TlPI4 (Cmmm)
functional: PBEsol
remark: doubtful: the gap is so narrow that the bands may be crossed or inverted
calculated band-gap energy: 0.09 eV

OsS2 (Pnnm), on the lattice of MnS2
functional: SCAN
calculated band-gap energy: 0.26 eV
observed: unstrained OsS2 (Pa-3): optical gap = 2.0 eV (300 K, direct)

GeSi5 (I-4m2)
functional: r2SCAN
calculated band-gap energy: 0.74 eV

ordered GaTe0.75Se0.25 (P-3m1), P-3m1-ordered, unlike-pair fraction 17%
functional: PBE0@PBE
calculated band-gap energy: 1.33 eV

rutile HfO2
functional: PBE+SOC
calculated band-gap energy: 4.01 eV
observed: HfO2 (phase not stated): band gap = 5.68 eV (approximate value)

LiAlSi2N4 (I-4)
functional: HSE06@PBE
calculated band-gap energy: 4.62 eV

Sc3BiO6 (R3)
functional: r2SCANh
calculated band-gap energy: 4.10 eV

LaMn2Li3 (P6/mmm), +2.4% uniaxial strain along [1-100]
functional: PBEsol
calculated band-gap energy: 0.00 eV

KH2PO3S (Cm), +1% biaxial strain in the (010) plane, other dimensions held
functional: optB88-vdW
calculated band-gap energy: 4.51 eV

CdI2-type PtSe2, uniaxial strain ∥ [1-100]: -3%
functional: optB88-vdW
remark: doubtful: it relaxed to a cell whose proportions differ from the given one's by over 8%
calculated band-gap energy: 0.00 eV
observed: PtSe2 (1T, P-3m1): band gap = 0.62 eV (film, bilayer, scanning tunneling spectroscopy)

AlGaAsSb (Pmm2)
functional: HSEsol
remark: doubtful: the step to a band edge, which was taken from another method's bands, may not hold here
calculated band-gap energy: 0.78 eV

cubic HfSrO3, [110] axis strained by +1.6%, remaining dimensions unchanged
functional: HSE06@PBE
calculated band-gap energy: 5.42 eV
observed: unstrained HfSrO3 (cubic perovskite, Pm-3m): band gap = 6.1 eV

Pt4Ni4GeSi7 (Pm)
functional: PBEsol
calculated band-gap energy: 0.00 eV

CrZr10Sb5 (I422), [110] axis strained by +2%, remaining dimensions unchanged
functional: revPBE
calculated band-gap energy: 0.00 eV

HfZrGe2O8 (I-4m2), -4.5% biaxial strain in the (001) plane
functional: PBE0@PBE
calculated band-gap energy: 6.92 eV

AlNO4 (I-4)
functional: HSE06@PBE
calculated band-gap energy: 8.02 eV

ordered GeSe0.4Te0.6 (R-3m), under 0.5 GPa pressure
functional: LDA
calculated band-gap energy: 0.19 eV

SnZn2GeO6 (R3)
functional: HSE06@PBE
calculated band-gap energy: 3.97 eV

NaK2Cl3 (I4/mmm)
functional: GW (G0W0@PBE)
calculated band-gap energy: 7.70 eV

Sb2Te2Se, sheet
functional: HSE06
calculated band-gap energy: 1.31 eV

K2MoCl6 (Fm-3m), +0.75% biaxial strain in the (111) plane
functional: PBEsol
calculated band-gap energy: 0.00 eV

BP (Fmm2)
functional: r2SCAN
calculated band-gap energy: 0.15 eV
observed: BP (F-43m): band gap = 2.0 eV (298 K)

Ti3CaBa2O9 (P4/mmm), (001)-plane biaxial strain: +1%
functional: vdW-DF-C09
calculated band-gap energy: 1.68 eV

AlGaYN3 (Imm2), lattice fixed to that of YScAlN3
functional: PBEsol
calculated band-gap energy: 1.01 eV

Zn4SSe2Te (P3m1), (0001)-plane biaxial strain: +1.6%
functional: revPBE
calculated band-gap energy: 0.54 eV

Hf2ZrTaO8 (Pmm2)
functional: PBE
calculated band-gap energy: 0.00 eV

Cd2HgZn3Te6 (P3m1)
functional: HSE06@PBE
calculated band-gap energy: 1.17 eV

Mo2WTa (P2/m)
functional: SCAN
calculated band-gap energy: 0.00 eV

ZrHfSi2O8 (Amm2)
functional: PBE+D3(BJ)
calculated band-gap energy: 2.74 eV

Cd3S2Se (P2/m)
functional: LDA
calculated band-gap energy: 0.00 eV

calcite-type GaBO3 (R-3c)
functional: PBEsol+U
calculated band-gap energy: 3.74 eV

Fe2OSe (P4/mmm)
functional: rVV10
remark: not the ground state
calculated band-gap energy: 0.00 eV